Computed values

DFT-PBEsol run on α-cristobalite SiO2(101) surface with 4.9 NH2/nm², band of the antisymmetric N-H stretch of NH2 bonded to Si (4 modes per cell) at the reacting site after the step N-H* + HfCl4 → N-HfCl3* + HCl, slab model with a cell area of 1.6 nm² (remark: such values missed their lab check in r2SCAN+rVV10; one of several forms of this termination; the product may have lower forms) finished: mean harmonic wavenumber weighted by IR intensity = 3489 cm⁻¹